First-principles data

crystal, symmetry, case, theory, remark, result
ordered Ge0.25Si0.75, No. 115, "K_i center, alloy with an ordered atomic arrangement", DD-RSH-CAM, a lower state may be missing; this method missed its lab check, highest stable defect charge state 1 e; minimum stable charge state 0.00 e
a 6-atom Mo cluster on Cu(100), -, "lowest form found, unreacted with the surface", RPBE, the same calculation in r2SCAN+rVV10 missed its lab check; rests on an intact structure that is metastable against reacting with the surface, energy to remove one atom from the cluster as an isolated adatom 2.60 eV
the gas-phase reaction SiF3(NiPr2) → SiF3(NHiPr) + propene, -, -, PBE0-D3(BJ), not checked against measurements, "enthalpy of activation, ΔH‡, at T = 298 K for one step 278.5 kJ/mol; activation entropy ΔS‡ at T = 298 K and p = 1 bar for a single step 6 J/(mol K)"
2H-MoTe2, P63/mmc, Ta on Mo's site, DD-RSH-CAM, "spin-orbit coupling matters here, and is left out; may be too deep; less sure for a partly filled d or f shell; this method missed its lab check", acceptor ionization energy (0/-) 0.20 eV; charge-state transition level (0/-) under the CBM 0.94 eV
unsupported (001) thin film of brookite-phase TiO2 with 6 cation layers, -, "atomic oxygen chemisorbed as peroxide, 2 per side in each 50 Å² surface cell, axes of the 9.2 × 5.4 × 5.1 Å cell", r2SCAN+rVV10, not checked against measurements, average metal–oxygen bond distance for O bonded to 2 cations on the side with the lower vacuum level 1.82 Å; average Bader charge of O bonded to 2 cations at the surface with the lower vacuum level -1.06 e; average metal–oxygen bond distance for O bonded to 3 cations on the side with the lower vacuum level 1.99 Å; average Bader charge of O bonded to 3 cations at the surface with the lower vacuum level -1.18 e; mean bond length of peroxide O bound to 2 cations (at the face with the lower vacuum level) 2.10 Å; mean Bader charge of peroxide O bound to 2 cations (at the face with the lower vacuum level) -0.60 e
α-cristobalite SiO2(101) with a surface Si–CH3 density of 4.9 nm⁻², -, "O atom (in O3; bonded to 2 O) of reacted O3 (turned into CH3O3 (with CH3 from the slab, on Si)), θ = 0.61 nm⁻²", HSE06 ΔSCF on r2SCAN+rVV10 geometries, "not checked against measurements; other products may be lower; less sure, as electrons probably drifted into a level that the hole pulls down", core-level O 1s binding-energy shift (relative to O bonded to 2 O in gaseous O3) -7.36 eV
gas-phase reaction SiMe3(NC4H8) + NH3 → SiMe3(NH2) + pyrrolidine, -, NC4H8: pyrrolidino, ωB97M-V//PBE0-D3(BJ), not checked against measurements, reaction enthalpy at 298 K 7.9 kJ/mol; reaction free energy at 298 K and 1 bar -1 kJ/mol; reaction free energy at 500 K and 1 bar -8 kJ/mol; reaction free energy at 700 K and 1 bar -16 kJ/mol
polar o-phase (Pca21) HfO2 (111) film with 5 layers of metal ions and vacuum on both sides, -, "polar axis ∥ c, double-sided H2O adsorption at 5 per 45 Å² per face", r2SCAN+rVV10, not checked against measurements; some molecules are loosely bound and turn easily; sensitive to the arrangement of H; the k-mesh can miss a band edge, ionization potential (IP) on the positive-polarization side 4.41 eV; ionisation potential at the negatively polarised face 7.61 eV; EA of the positively polarized surface 1.13 eV; Eea (negatively polarised face) 4.33 eV; calculated energy band gap (counting any surface states) 3.28 eV
"native cobalt oxide, modelled as wurtzite CoO(0001) with 5.7 bridging OH/nm²", -, "H2 adsorbed on a full inhibitor layer of acetic acid (bound by AcOH + OH* → C2H3O2* + H2O; 5.7 per nm²), 1.40 nm² slab cell, gas phase at 10 Pa", transition-state theory on optB88-vdW//r2SCAN+rVV10, r2SCAN+rVV10 missed its lab check on layers' densities and losses; this method nearly closes the oxide's gap, "log10 of the fractional coverage of physisorbed or chemisorbed intact molecules in equilibrium with the gas at 250 °C, not counting reactions -8.1"
aqueous cleavage of the Si-H bond of Si(SiH3)(NH2)(OH)-H (a cluster model of silicon with nitrogen) by F⁻, -, "explicit solvation by 3 further H2O, 1 mol dm⁻³ etchant, by an associative mechanism", DLPNO-CCSD(T)/CBS//B3LYP-D4 plus ωB97M-V/SMD solvation, this method missed its lab check, "free energy of activation ΔG_act (25 °C, max. rise from reactants or any prior minimum) 79.8 kJ/mol; log10 of the per-bond transition state theory rate in s⁻¹ at 25 °C in 1 M etchant -1.2"
gaseous Al(C2H5)2Cl, -, 10 Pa in 100 Pa N2, unimolecular rate theory on PBE0-D3(BJ), the same calculation in ωB97M-V missed its lab check on main-group rates, "log₁₀ of the overall single-step unimolecular decomposition rate (s⁻¹) at 100 °C -6.2; log₁₀ of the overall single-step unimolecular decomposition rate (s⁻¹) at 200 °C -2.2; log₁₀ of the overall single-step unimolecular decomposition rate (s⁻¹) at 300 °C 0.5; log₁₀ of the overall single-step unimolecular decomposition rate (s⁻¹) at 400 °C 2.4; T at which k_uni,tot = 0.01 s⁻¹ (one-step decomposition) 205 °C"
amorphous MoO3 with 4.1 OH/nm² (model of the native oxide on Mo), -, "reaction MoOF4 → MoOF3* + F*, 1.46 nm² slab cell, gas phase at 10 Pa", transition-state theory on optB88-vdW//r2SCAN+rVV10, "r2SCAN+rVV10 missed its lab check on sticking probabilities; from a constrained structure, not a true saddle; one patch of a glass that a learned potential made; the product can fall back, so it assumes a further step that takes 1 s; with estimated vibrations", "log10 of the net rate per site in s⁻¹ at 150 °C, ignoring competing reactions -5.2; log10 of the net rate per site in s⁻¹ at 250 °C, ignoring competing reactions -6.7; log10 of the net rate per site in s⁻¹ at 350 °C, ignoring competing reactions -7.7; log10 of the net rate per site in s⁻¹ at 450 °C, ignoring competing reactions -8.4"
the asymmetric 48.9° grain boundary (1 -4 0)/(-10 -2 7) (Σ51) in fcc Rh, -, -, r2SCAN + Landauer transport, this method missed its lab check, resistance-area product 0.455 fΩ m²; mean electron reflection probability for incidence from the (1 -4 0) grain 52.2 %; mean electron reflection probability for incidence from the (-10 -2 7) grain 51.3 %; areal Landauer conductance 1.136 ×10¹⁵ S/m²
F substituting for one Rh atom at a depth of 4.3 Å in Al/Rh-terminated RhAl(110), -, -, rev-vdW-DF2, -, vertical position of F above the clean surface's outermost atoms -3.96 Å; off-center displacement of F 0.79 Å; r(F–nearest Al) 1.97 Å; q_Bader(F) -0.99 e; maximum host-atom displacement 0.17 Å
amorphous Si3N4 with 4.3 NH2 and 4.3 NH per nm², -, "reaction [C2H4S2]H* + MoO2Cl2 → [C2H4S2]MoO2Cl* + HCl at a full inhibitor layer of 1,2-ethanedithiol (bound by ethanedithiol + NH2* → C2H5S2* + NH3; 3.4 per nm²), 1.16 nm² cell, gas at 10 Pa", transition-state theory on HSE06-D3(BJ)//r2SCAN+rVV10, not checked against measurements; its edge-sharing tetrahedra may be unusually reactive; one patch of a glass that a learned potential made; the reference layer relaxed to a lower form; the slab has a lower form; with estimated vibrations, "Arrhenius activation energy for reaction from the adsorbed state (400 °C) 0.91 eV; decadic logarithm of the rate coefficient in s⁻¹ for reaction out of the adsorbed state at 400 °C 6.4; lg(k_rev/s⁻¹), T = 400 °C 7.7; log10 γ (γ = reaction probability per collision) at 400 °C -6.2"
reaction NiCp(NO)(g) + 2 SiH3CH3(g) → NiSi2(s) + CpH(g) + 3/2 H2(g) + NO(g) + 2 CH4(g), -, -, ωB97M(2) with measured sublimation enthalpies and rev-vdW-DF2's formation energy of the solid, the same calculation in ωB97M-V missed its lab check, ΔH_298K for the reaction -0.54 eV